1. ZrZnSb2O8 (P2): r2SCAN meta-GGA volumetric mass density 6.25 g cm⁻³, energy above the lowest-energy combination of other phases 38 meV/atom, cohesion energy 5.02 eV per atom
2. PdLu (P4/nmm): r2SCAN meta-GGA magnetic moment 0.0 Bohr magnetons per atom
3. Pt5Hf (P-62m), (10-10)-oriented surface: r2SCAN meta-GGA E_surf 2.0 J m-2
4. iron(III) bromide (R-3): r²SCAN+rVV10 volume 27 Å^3/atom
5. Sn2Na2S3 (C2/c): HSE06 hybrid DFT calculated direct gap E_g^dir 1.47 eV
6. GaN: GaN with 3 N removed, in charge state +2, structure 04b09b: our DFT code (PBEsol) E − E_start -0.02 eV
7. LiSi5BO12 (P2): DD-r²SCANH calculated band-gap energy 9.5 eV
8. W2CO2 (P3m1): r2SCAN meta-GGA magnetic moment 0.0 Bohr magnetons per atom
9. CdK2Br2F2 (I4/mmm): rev-vdW-DF2 volume 24 Å^3/atom
10. Nb-doped WS2 (10^17.6 cm⁻³) grown at 1100 °C with an anion share of 0.6: VASP (PBEsol with hybrid band edges) (remark: in holes, at the solubility limit) common logarithm of the doping limit per cubic centimetre 19.96
11. matlockite-type bismuth oxychloride: G0W0 from r²SCAN bandgap calculated with G0W0 4.02 eV [experiment: band gap 3.2 eV (indirect)]
12. Ga2SnO4Cl2 (C2/m): r²SCAN+rVV10 electron effective mass m* 0.41 m_e
13. Ge3As2 (C2/m): r2SCAN meta-GGA calculated band-gap energy 0.3 eV
14. SrGeTeO6 (P312): HSE06 hybrid DFT calculated band-gap energy 5.2 eV
15. Ag–0.08% Cu with a grain size of 40 nm and Σ5(310) grain boundaries: VASP (PBEsol) with Borisov's relation Ag grain-boundary diffusion activation energy at the post-anneal solute coverage 0.328 eV, residual solute concentration in the matrix 0.069 at%, segregation energy (E_segr) -0.227 eV
16. Heusler SnZrCo2 (Fm-3m), pair: Sn Zr: PET-OMATPES, in a cluster expansion on structures that the potential relaxed and DFT didn't (remark: or higher) order–disorder temperature T_OD from a cluster expansion (CE) of ML-potential energies 4000 K, complete disordering temperature (MLIP-based cluster expansion) 4000 K
17. InP subjected to +0.6% strain with Ca impurities at a density of 1.5×10¹³ cm⁻³: VASP (PBEsol) binding energy E_b 25.7 meV, temperature at which carriers freeze out 34.4 K
18. In3Pt2 (P-3m1), (0001)-oriented surface: r²SCAN+rVV10 E_vac − E_F 4.2 eV
19. Te2I (P4/nmm): r²SCAN+rVV10 magnetic moment 0.0 Bohr magnetons per atom
20. pyrochlore cadmium pyroantimonate: HSE06 hybrid DFT calculated direct gap E_g^dir 2.44 eV
21. Y2PCl2 (R-3m): rev-vdW-DF2 volume 24 Å^3/atom
22. Rh3Y2Li (R-3m): r2SCAN meta-GGA E_f -0.6 eV per atom
23. CuI (P4/nmm), (001) surface: r²SCAN+rVV10 ionization energy calculated with the slab's functional 4.80 eV, electron affinity (EA) from the exchange-correlation functional used for the slab 2.79 eV [experiment: CuI (F-43m): ionisation energy 5.2 eV, electron affinity 2.1 eV]
24. Sn2Nb3Hf3 (R32): r2SCAN meta-GGA calculated band-gap energy 0.0 eV